Calculated properties

According to r2SCAN meta-GGA, the (0001) facet of Ni4O7 in P3m1, #156 has a surface energy per unit area of 0.05 J/m^2. At the r2SCAN meta-GGA level, the (310) facet of Al9Ir3Lu2 in Cmcm, #63 shows a surface energy per unit area of 1.72 J/m^2. At the r2SCAN meta-GGA level, the (100) surface of Ag12Cu4SbBr15 in Fmm2 (remark: may be polar) shows a surface energy per unit area of 0.04 J/m^2. At the r2SCAN meta-GGA level, the (110) facet of Ca2O4Zr in Pbca, #61 shows a surface energy per unit area of 1.25 J/m^2. According to r2SCAN meta-GGA, the (100) surface of LaMgZnTaO6 in P42/n has a surface energy per unit area of 1.40 J/m^2. At the r2SCAN+rVV10 level, the (100) facet of Ba2Ga in Pnma, #62 shows a surface energy per unit area of 0.52 J/m^2. According to r2SCAN+rVV10, the (001) surface of Cs2SrF4 in I4/mmm has a surface energy per unit area of 0.27 J/m^2. At the r2SCAN meta-GGA level, the (100) surface of BaNiP in Cmce (no spin) shows a surface energy per unit area of 0.57 J/m^2. According to r2SCAN+rVV10, the (210) facet of CrPV in Pnma, #62 has a surface energy per unit area of 2.00 J/m^2. At the r2SCAN meta-GGA level, the (116) facet of Al2HfPt5 in I4/mmm, #139 shows a surface energy per unit area of 1.65 J/m^2. At the r2SCAN meta-GGA level, the (130) facet of BeTe2Zn in Pmc21, #26 shows a surface energy per unit area of 0.31 J/m^2. At the r2SCAN meta-GGA level, the (110) facet of Hf2Lu5MgN8 in C2/m, #12 shows a surface energy per unit area of 1.37 J/m^2. According to r2SCAN+rVV10, the (110) surface of L10 PdAg in P4/mmm has a surface energy per unit area of 1.70 J/m^2. According to r2SCAN meta-GGA, the (130) facet of In2PdY in Cmcm, #63 has a surface energy per unit area of 1.05 J/m^2. At the r2SCAN meta-GGA level, the (211) facet of S2Si in Pn-3m, #224 shows a surface energy per unit area of 0.04 J/m^2. At the r2SCAN+rVV10 level, the (201) facet of N4Sc3Zr in Cmmm, #65 shows a surface energy per unit area of 1.68 J/m^2. At the r2SCAN meta-GGA level, the (11-21) facet of Hf3NSi3Ta2 in P63/mcm, #193 shows a surface energy per unit area of 2.47 J/m^2. At the r2SCAN meta-GGA level, the (103) surface of AcCu2Si2 in I4/mmm shows a surface energy per unit area of 1.11 J/m^2. According to r2SCAN+rVV10, the (01-12) facet of AgC2InO6 in R-3, #148 has a surface energy per unit area of 0.68 J/m^2. At the r2SCAN meta-GGA level, the (10-11) facet of HfN in P63/mmc, #194 shows a surface energy per unit area of 2.33 J/m^2. At the r2SCAN meta-GGA level, the (10-12) facet of Ni4ScSi in P63/mmc, #194 (spin-unpolarized) shows a surface energy per unit area of 2.01 J/m^2. According to r2SCAN meta-GGA, the (0001) surface of CoAlO3 in R32 (no spin) has a surface energy per unit area of 1.99 J/m^2. At the r2SCAN meta-GGA level, the (201) facet of CoFe6Mn in P4/mmm, #123 shows a surface energy per unit area of 2.50 J/m^2. At the r2SCAN+rVV10 level, the (210) facet of AsTc2V in Fm-3m, #225 shows a surface energy per unit area of 2.56 J/m^2.